When an O-site vacancy in KNa2O(OH) (space group I4mm, no. 107) (2a site (0, 0, 0.36), most favorable growth conditions for the defect) is calculated with r²SCAN with HSE06 band edges (remark: further charges may be stable), the defect formation energy ΔHD,q (q = +2, EF = EV) is -2.92 eV, the defect formation energy ΔHD,q (q = +1, EF = EV) is -1.27 eV and the defect formation energy ΔHD,q (q = 0, EF = EV) is 0.84 eV.

We ran r²SCAN on the Ga–Zr antisite pair in Zr5Ga2C3 (space group R-3m, no. 166) (charge: 0) and found that its swap energy ΔE_swap for two nearby atoms is 4.66 eV.